Task: estimate the DFT-r2SCAN result for Y2Rh2Sb (Immm).
Answer: density of states within about 0.2 eV of the Fermi level 0.399 states/eV per atom, Drude plasma energy (mean over directions) 3.638 eV and resistivity times mean free path, ρλ (mean over directions) 20.40 10⁻¹⁶ Ω m²

Q: What does DFT-HSE06 give for Al$_2$AsIn$_2$PSb$_2$ (Fmm2)?
A: The volume is 28 Å³ per atom.

Task: estimate the DFT-PBEsol result for Cu$_2$NiPt (Pmm2).
Answer: density of states within about 0.4 eV of the Fermi level 1.126 states/eV per atom, spin polarisation near the Fermi level -10.36 % and largest spin moment on one atom 0.161 μB

Task: estimate the HSEsol result for AgSi (Immm).
Answer: density of states within about 0.2 eV of the Fermi level 0.235 states/eV per atom and mean Fermi velocity 7.883 10⁵ m/s

Task: estimate the DFT-r2SCAN result for O$_8$Pb$_6$Si (F$\bar{4}$3m) (lattice parameters set to Sn$_6$SiO$_8$ values).
Answer: median energy of the optical transitions 5.743 eV

Q: What does DFT-r2SCAN give for As$_2$Mg (I4$_1$22)?
A: The hole mass (harmonic mean over directions) is 0.325 m_e, the shear modulus (Hill average) is 20.59 GPa, the Young's modulus (Hill average) is 53.29 GPa, the elastic constant C11 is 52.66 GPa and the elastic constant C12 is 39.38 GPa.

Task: estimate the DFT (LDA) result for Hf$_3$S$_4$Te$_2$ (C2/m) (-1% equibiaxial strain in (100)).
Answer: density of states within about 0.2 eV of the Fermi level 0.163 states/eV per atom

Q: What does DFT-HSE06 give for BaPdAgIn (R3m)?
A: The calculated band gap is 0.0 eV.

Task: estimate the PET-MAD-S 1.6 (machine-learned potential) result for Bi$_3$SSb$_2$ (P$\bar{3}$m1).
Answer: lowest optical phonon at the zone centre (negative if imaginary) -86.85 cm⁻¹

Task: estimate the r2SCAN+D3(BJ) result for O$_3$SnSr (Imma).
Answer: lowest optical phonon at the zone centre (negative if imaginary) 74.38 cm⁻¹, mean electronic relative permittivity 3.944 and long-wavelength refractive index (mean over directions) 1.986

Task: estimate the DFT-PBEsol result for MoRu2Cu (P4/mmm).
Answer: bulk modulus 277 GPa

Task: estimate the PBEsol+D3 result for InGa4P5 (I-4).
Answer: calculated band gap 1.5 eV